Calculated properties

r2SCAN+rVV10 predicts that Ti-doped W(110) with 0.25 ML Ti substituted in the surface layer (remark: the added element's arrangement is assumed) has a d-band centre of top-layer Ti relative to the Fermi level of 1.31 eV and a d-band centre of top-layer W relative to the Fermi level of 0.13 eV.